ωB97M-V//r²SCAN+rVV10 run on acetic acid adsorbed on α-cristobalite SiO2(101) with 2.4 OSiMe3 and 2.4 OH per nm², coverage 0.61 per nm², reacted: C3H7O2 (with CH3 from the surface, on Si) (remark: not checked against measurements; one of several forms of this termination; other products may be lower) finished: reactive adsorption energy relative to the gas-phase molecule (negative = exothermic) = -1.28 eV
ωB97M-V//r²SCAN+rVV10 run on BCl3 adsorbed on Si(100)-(2×1), with one F on each dimer atom, coverage 0.85 per nm², reacted: split into BFCl2 (with F from the surface, unbound) and Cl (on Si), 1 B-Cl bond opened (remark: not checked against measurements; other products may be lower) finished: reactive adsorption energy relative to the gas-phase molecule (negative = exothermic) = -0.78 eV